Computed values

CdMg4S2Se3 [R3m]; r²SCAN-L; directionally averaged hole effective mass (harmonic mean) 0.670 m₀
LuSc2F9 [R-3]; DFT (r2SCAN) (remark: doubtful); directionally averaged hole effective mass (harmonic mean) 4.043 m₀
YTlSe2 [P63/mmc]; WC; directionally averaged hole effective mass (harmonic mean) 0.267 m₀
orthorhombic K3H2F [Immm]; DFT (LDA); directionally averaged hole effective mass (harmonic mean) 1.545 m₀
rhombohedral Zn5Be2S4Se3 [R3m]; DFT (r2SCAN); directionally averaged hole effective mass (harmonic mean) 0.453 m₀
monoclinic ordered Sc0.25In0.25Al0.5N [C2/m]; optB88-vdW (remark: doubtful); directionally averaged hole effective mass (harmonic mean) 0.539 m₀
ZnGePSb [Cc]; DFT (PBEsol); directionally averaged hole effective mass (harmonic mean) 0.096 m₀; shear modulus (VRH average) 38.06 GPa; VRH-averaged elastic modulus E 95.66 GPa; ω_max(Γ) of the simulation cell 353.9 cm⁻¹; Poisson's ratio (Hill) 0.257; polycrystalline longitudinal elastic wave velocity vl 4.756 km s⁻¹
rhombohedral ordered PbS0.2Se0.2Te0.6 [R3m]; DFT (PBEsol); directionally averaged hole effective mass (harmonic mean) 0.567 m₀
CaSF6 [C2]; DFT (PBEsol) (remark: doubtful); directionally averaged hole effective mass (harmonic mean) 9.025 m₀
CaPbF6 [R-3]; vdW-DF-cx (remark: doubtful); directionally averaged hole effective mass (harmonic mean) 8.780 m₀
La2NbAsO8 [I-4m2]; DFT (r2SCAN) (remark: doubtful); directionally averaged hole effective mass (harmonic mean) 1.925 m₀
trigonal ordered Ga0.625Sc0.375N [P3m1]; DFT (r2SCAN); directionally averaged hole effective mass (harmonic mean) 0.687 m₀